DFT results

With r2SCAN, we obtain for SrMgGaGe2 (I-4m2) a formation energy of -0.4 eV/atom.
With HSE06, we obtain for ZnGa2Te2Se2 (C2) a calculated least direct gap of 1.87 eV, a calculated band gap with spin-orbit coupling of 1.56 eV and a calculated least direct gap with spin-orbit coupling of 1.71 eV.
Calculations on Na3Ce2NpSe6 (#12) with HSE06 yield a calculated band gap of 1.9 eV.
Calculations on NbVIrPt (Pmmm) with r2SCAN yield a sizes of spin moments (with spin-orbit coupling, V) of 1.31 μB.
With r2SCAN, we obtain for VCo6Ga5 (#65) an elastic constant (C44) of 110 GPa, an elastic constant (C55) of 124 GPa and an elastic constant (C66) of 71.7 GPa.
With r2SCAN+rVV10, we obtain for Y5BTe2 (#55) a states at the Fermi level of 0.59 per eV per atom.
Calculations on CsPdNpTe3 (#11) with r2SCAN+rVV10 yield a states at the Fermi level per eV per atom of its element (Pd 4d) of 0.43, a states at the Fermi level per eV per atom of its element (Np 6d) of 0.12, a states at the Fermi level per eV per atom of its element (Np 5f) of 0.29, a states at the Fermi level per eV per atom of its element (Te 5s) of 0.006 and a states at the Fermi level per eV per atom of its element (Te 5p) of 0.27.
With r2SCAN, we obtain for GdIr2B2 (#70) a bulk modulus of 208 GPa.
Calculations on hexagonal TcOF4 with r2SCAN+rVV10 yield an electron effective mass of 49.00 m_e.
Calculations on Hf4ZnPN2 (#187) with r2SCAN yield a mean interband ε2 from 800 to 2500 nm of 37.
With r2SCAN, we obtain for tetragonal KDP an electrons per atom (filled shells, O 2p) of 5.1 and a band centre from the valence band top (filled shells, O 2p) of -2.37 eV.
Calculations on CsV4Se8O24Cl (I4) with HSE06 yield a calculated band gap of 3.3 eV.
Calculations on Sr2MgSbO6 (#148) with HSE06 yield a sizes of the largest moments within atomic spheres (O) of 0.22 μB.
Calculations on Cs2RbInBi2 (#72) with r2SCAN+rVV10 yield an energy above hull of 0.0 meV/atom, a cohesive energy of 2.22 eV/atom, a density of 5.31 g/cm³ and a formation energy with spin-orbit coupling of -0.535 eV/atom.
With r2SCAN, we obtain for V2Pd8Pt (#12) a states at the Fermi level per eV per atom of its element (V 3d) of 1.33, a states at the Fermi level per eV per atom of its element (Pd 4d) of 0.48 and a states at the Fermi level per eV per atom of its element (Pt 5d) of 0.85.
Calculations on Pu3BrCl7 (#156) with r2SCAN+rVV10 yield a field gradient Vzz (Br) of -2.31 ×10²¹ V/m², a field gradient's asymmetry (Br) of 0.13, a quadrupole coupling size (Br) of 17.3 MHz and a highest NQR line (Br) of 8.66 MHz.
With r2SCAN, we obtain for YbCuSb2 (#129) a colour CIELAB (L*) of 70, a colour CIELAB (a*) of 15, a colour CIELAB (b*) of 8 and a colour CIELAB (C*) of 17.
With HSE06, we obtain for Sm3OsO7 (#63) (remark: 4f levels left out) a calculated band gap of 2.5 eV.
With r2SCAN, we obtain for La2CoGaC (P4/mmm) a calculated band gap of 0.0 eV.
With r2SCAN, we obtain for RhNbO4 (#12) an electron mass (along b) of 0.26 m_e, an electron mass (at 3° from a) of 2.5 m_e and an electron mass (at 3° from the normal to the ab plane) of 5.0 m_e.
With r2SCAN+rVV10, we obtain for Nb3ICl7 (#156) an electron mass (in the ab plane) of 5.0 m_e and an electron mass (along c) of 20 m_e.
With r2SCAN, we obtain for Ag4Zn7Al (Cm) a shear modulus of 30.2 GPa, a Young's modulus of 81.9 GPa, a Poisson ratio of 0.36, a density of 8.13 g/cm³, a hydrostatic bulk modulus of 95.2 GPa and a universal anisotropy index of 1.4.
With r2SCAN, we obtain for Sc2Ni12P7 (P-6) an electrons per atom (filled shells, Sc 3d) of 2.1, a band centre from the Fermi level (filled shells, Sc 3d) of -2.84 eV, an electrons per atom (filled shells, Ni 3d) of 8.8, a band centre from the Fermi level (filled shells, Ni 3d) of -2.60 eV, an electrons per atom (filled shells, P 3p) of 3.9 and a band centre from the Fermi level (filled shells, P 3p) of -5.57 eV.
With r2SCAN+rVV10, we obtain for FrK2Au3Sb2 (R-3m) an electron density of states mass of 0.25 m_e, an effective density of conduction states at 300 K of 3.2e+18 per cm³, a distance to the next conduction band of 0.67 eV, a hole mass of 0.42 m_e, a hole density of states mass of 1.8 m_e and an effective density of valence states at 300 K of 5.8e+19 per cm³.